| compound | symmetry | theory | remark | result |
|---|---|---|---|---|
| Ba2 Cl2 Si1 Sr1 | Immm | optB88-vdW | without LO-TO splitting | ω$_{max}$(Γ) 229 cm-1 |
| Ag1 K1 S4 Zn3 | Cm | DFT-PBEsol | doubtful | orientationally averaged effective hole mass (harmonic average) 0.728 m_e |